Simulation summary

r²SCAN gives Mo5Si3 (I4/mcm) (W5Si3-type structure, in tension along [001], other stresses relaxed) (remark: past the first instability in r2SCAN) a length of the most stretched Mo–Mo bond at 40% tensile strain of 3.426 angstrom, a length of the most stretched Mo–Mo bond at 42.5% tensile strain of 3.487 angstrom and a length of the most stretched Mo–Mo bond at 45% tensile strain of 3.548 angstrom.